Formula & Case & Functional & Remark & Areal density of contacts from the film's Zr to the electrode's W [per nm²] & Shortest length of contacts from the film's Zr to the electrode's W [Å] & Mean length of contacts from the film's Zr to the electrode's W [Å] \\
\hline
ferroelectric Pca2_1 Hf$_{0.5}$Zr$_{0.5}$O$_{2}$(001) film sandwiched between W(110) electrodes under short-circuit conditions & 8 cation planes thick, ordered alloy, bcc W strained to fit the film, abrupt single-domain model, polarization counted from cubic fluorite, with Ti in place of all the outermost cations at its top interface, polarized toward the top interface, at the interface that the polarization points away from & r2SCAN+rVV10 & not checked against measurements & 13.9 & 2.95 & 3.42 \\